Crystal; System; Theory; Volume per cation [Å^3]
zb-ZnO:Li,Al with Li on 4.17% and Al on 4.17% of cation sites; fully relaxed Zn44Li2Al2O48 supercell, one special quasi-random structure; r2SCAN+rVV10; 23.12